DFT-PBE predicts that CuPO3 (space group I-4m2) has a magnetic moment of 0.00 μB/atom.
DFT-PBE predicts that La3MnI3 (space group P21/m) has a magnetic moment of 0.28 μB/atom.
r2SCAN+rVV10 gives orthorhombic CrMnTe$_2$I (space group Pnma) a magnetic moment of 1.60 μB/atom.
DFT-PBE predicts that tetragonal Os$_2$BaB$_2$ (space group I4/mmm) has a magnetic moment of 0.00 μB/atom.
DFT-PBE gives orthorhombic Ga$_2$IrEu (space group Cmcm) a magnetic moment of 1.71 μB/atom.
r2SCAN+U gives MgMn7O8 (space group P-42m) a magnetic moment of 0.31 μB/atom.
DFT-PBE predicts that orthorhombic titanium(III) oxyfluoride (space group Pmmn) has a magnetic moment of 0.00 μB/atom.
r2SCAN+rVV10 predicts that tetragonal ThNTe (space group I4/mmm) has a magnetic moment of 0.00 μB/atom.
r2SCAN+rVV10 gives triclinic Pb$_2$KRbS$_3$ (space group P-1) a magnetic moment of 0.00 μB/atom.
PBE0 predicts that monoclinic barium tellurite (space group P2$_1$/m) has a magnetic moment of 0.00 μB/atom.
DFT-r2SCAN predicts that monoclinic Mn$_3$Ca$_4$O$_9$ (space group Cm) has a magnetic moment of 0.00 μB/atom.
r2SCAN+U predicts that orthorhombic uranyl chloride (space group Pnma) has a magnetic moment of 0.00 μB/atom.
r2SCAN+U predicts that monoclinic NiSb$_2$Si$_2$O$_{10}$ (space group P2$_1$/c) (remark: the magnetic order is undecided) has a magnetic moment of 0.13 μB/atom.
DFT-HSE06 predicts that Sr2CaAlO4F (space group Fmmm) has a magnetic moment of 0.00 μB/atom.
r2SCAN+rVV10 gives trigonal Be$_4$HfScC$_4$ (space group P-3m1) a magnetic moment of 0.00 μB/atom.
DFT-PBE gives hexagonal MgNa$_5$SiAs (space group P-6m2) a magnetic moment of 0.00 μB/atom.
r2SCAN+rVV10 predicts that tetragonal SnCa$_2$NaH (space group P4/mmm) has a magnetic moment of 0.00 μB/atom.
DFT-r2SCAN gives tetragonal Sn$_2$NiLi$_2$ (space group I4$_1$/amd) a magnetic moment of 0.00 μB/atom.
DFT-PBE gives hexagonal WNbC$_2$ (space group P-6m2) a magnetic moment of 0.00 μB/atom.
r2SCAN+rVV10 gives tetragonal LiAlB$_4$H$_{16}$ (space group I-4) a magnetic moment of 0.00 μB/atom.
r2SCAN+D4 predicts that P2S8 (space group C2221) has a magnetic moment of 0.00 μB/atom.
DFT-r2SCAN gives trigonal Ti$_2$MgN (space group P-3m1) a magnetic moment of 0.00 μB/atom.
DFT-PBE predicts that orthorhombic titanium disulfide (space group Pnma) has a magnetic moment of 0.00 μB/atom.
DFT-PBE gives CsLi4F5 (space group P-42m) a magnetic moment of 0.00 μB/atom.
DFT-r2SCAN gives tetragonal AlK$_2$H$_5$ (space group P4/mmm) a magnetic moment of 0.00 μB/atom.
DFT-r2SCAN gives tetragonal SnFe$_2$U$_2$ (space group P4/mbm) a magnetic moment of 0.27 μB/atom.
DFT-HSE06 predicts that SrSnN2 (space group R-3m) has a magnetic moment of 0.00 μB/atom.
DFT-r2SCAN gives hexagonal AlSc$_2$ (space group P6$_3$/mmc) a magnetic moment of 0.26 μB/atom.
r2SCANh predicts that trigonal titanium dioxide (space group P-31m) has a magnetic moment of 0.00 μB/atom.
HSEsol gives cubic Na$_2$KSb (space group Fm-3m) a magnetic moment of 0.00 μB/atom.
DFT-PBE predicts that monoclinic Be$_2$LiH$_5$ (space group P2) has a magnetic moment of 0.00 μB/atom.
DFT-r2SCAN gives orthorhombic BiCdNa (space group Pnma) a magnetic moment of 0.00 μB/atom.